r²SCAN+rVV10 predicts that K3 Np1 S6 Sr2 (space group C2/m) has an electron density-of-states effective mass of 8.2 m_0, an effective density of states at the conduction band edge at room temperature of 5.9e+20 cm^-3, a CB1–CB2 separation within the CBM spin channel of 0.00 eV, an effective mass (holes) of 8.1 m_0, a valence-band density-of-states effective mass of 8.9 m_0 and an effective DOS N_v (T = 300 K) of 6.7e+20 cm^-3.
r2SCAN predicts that Pd3 Sr1 Zn9 (space group C2/m) has an absorptive part of the interband relative permittivity at 3 eV of 8.0 and an absorptive part of the interband relative permittivity at 5 eV of 4.9.
r2SCAN predicts that Y3Au2In4 (space group C2/m) has a total DOS at the Fermi energy calculated with SOC of 0.43 per eV per atom.
r²SCAN+rVV10 predicts that Bi2 Ca4 S1 (space group I4/mmm) has a formation energy relative to the convex hull of 64 meV/atom, a cohesion energy of 3.83 eV/atom, a crystal density of 4.60 g/cm^3 and a heat of formation with spin-orbit effects included of -1.379 eV/atom.
r²SCAN+rVV10 predicts that Cd1 Rb1 S3 Sb1 (space group P2₁/m) has a volume per atom of 30 Å³/atom.
r²SCAN+U+rVV10 predicts that Cl4 Rb1 Tl1 V1 (space group I4mm) has a Bader partial charge averaged over Rb sites of 0.87 e, a Bader partial charge averaged over Tl sites of 0.78 e, a Bader partial charge averaged over V sites of 1.45 e and a Bader partial charge averaged over Cl sites of -0.77 e.
r²SCAN+rVV10 predicts that Cs3In2Cl7 (space group I4/mmm) has a Bader partial charge averaged over Cs sites of 0.88 e, a Bader partial charge averaged over In sites of 1.26 e and a Bader partial charge averaged over Cl sites of -0.74 e.
r2SCAN predicts that Ca4 Ge1 P4 (space group P4₂/nmc) has a volume per atom of 24 Å³/atom.
r²SCAN+rVV10 predicts that C16H11BrN2O3 (space group P-1) has a volume per atom of 10 Å³/atom.
r²SCAN+rVV10 gives C₂₂H₁₈F₄I₂N₂S₂ (space group P1̄) a NN H–N separation of 1.01 Å, a NN C–H separation of 1.08 Å, a NN C–N separation of 1.32 Å, a NN C–F separation of 1.34 Å, a closest C–C contact distance of 1.38 Å and a NN C–S separation of 1.68 Å.
r²SCAN+rVV10 gives Ba1 Cd1 P1 Sb1 Sr1 (space group Cmc2₁) a mean Bader basin volume V_Bader of Ba of 30.7 Å^3, a mean Bader basin volume V_Bader of Sr of 20.2 Å^3, a mean Bader basin volume V_Bader of Cd of 23.9 Å^3, a mean Bader basin volume V_Bader of Sb of 46.5 Å^3 and a mean Bader basin volume V_Bader of P of 37.1 Å^3.
HSE06 gives Na3Li3Al2F12 (space group Ia-3d) a calculated band-gap energy of 9.7 eV.
r2SCAN predicts that TaNb14Fe (space group P4/mmm) has a size of the spin moment per iron atom with spin-orbit interaction included of 2.39 Bohr magnetons and a net spin magnetic moment including spin–orbit interaction of 0.98 μB per formula unit.
r2SCAN gives Au4 Bi1 Sb1 Sn2 (space group I4/mmm) an ω_p of 8.66 eV, an rms electron group velocity at E_F of 12.3 ×10⁵ m/s, a ρ_0 × λ of 8.49 ×10⁻¹⁶ Ω m², a lowest plasma frequency ω_p of 7.90 eV, a largest principal plasma frequency of 9.01 eV and a figure of merit ρλ along the optimal transport axis of 7.94 ×10⁻¹⁶ Ω m².
r2SCAN gives C1 Mg1 Ru1 Y2 (space group P4/mmm) a compression modulus of 105 GPa.
r2SCAN gives Cu3 Ni1 (space group Pmmm) a G of 64.4 GPa, an elastic modulus of 173 GPa, a negative ratio of transverse to axial strain of 0.34, a crystal density of 9.30 g/cm^3, a bulk modulus of 180 GPa and an elastic anisotropy (universal index) of 1.9.
r²SCAN+rVV10 predicts that K2 Mo1 S4 (space group Pnma) has an energy separation between the two highest valence bands of 0.00 eV.
r2SCAN predicts that HfNb2 (space group Fd-3m) has a total DOS at the Fermi energy calculated with SOC of 1.94 per eV per atom and a cohesive energy including spin-orbit coupling of 6.19 eV/atom.
r2SCAN predicts that Al2 Au4 In1 La1 (space group R3̄m) has an absorptive part of the interband relative permittivity at 0.5 eV of 58, an absorptive part of the interband relative permittivity at 0.75 eV of 48, an absorptive part of the interband relative permittivity at 1 eV of 38, an absorptive part of the interband relative permittivity at 1.25 eV of 25, an absorptive part of the interband relative permittivity at 1.5 eV of 21 and an absorptive part of the interband relative permittivity at 2 eV of 27.
r2SCAN predicts that Cr1 Ga2 Rh1 (space group Fm3̄m) has a density of states at the Fermi level of 0.47 per eV per atom.
r2SCAN predicts that Ga8 Pt1 Sc2 (space group P4/mmm) has a mean Bader basin volume V_Bader of Sc of 11.3 Å^3, a mean Bader basin volume V_Bader of Pt of 22.5 Å^3 and a mean Bader basin volume V_Bader of Ga of 17.9 Å^3.
r²SCAN+rVV10 predicts that Y4PdTeSe2 (space group P2/m) has a L* of 61, a CIELAB a* (+ red, − green) of 4, a yellowness (b*) of -1 and a CIELAB chroma C* of 4.
HSE06 gives Br5 Cs2 F1 Pb2 (space group Amm2) a calculated band-gap energy of 2.7 eV.
r2SCAN predicts that Co1 Ir1 Ni1 Rh1 (space group R3m) has a density of states at the Fermi level of 0.86 per eV per atom.